Computed values

According to r2SCAN, Fe11 Si1 (space group Cmmm) (FM) has a mean density of states in a window of roughly ±0.4 eV centred on EF of 0.587 states/eV per atom, a spin polarisation in the vicinity of the Fermi level of -40.89 % and a highest spin moment of any atom of 2.800 Bohr magnetons.